hexagonal Hf2GeN (P6_3/mmc) was studied in SevenNet-l3i5 (machine-learned potential) (remark: without LO-TO splitting), where its maximum zone-center phonon frequency (no LO-TO splitting) equals 412 1/cm.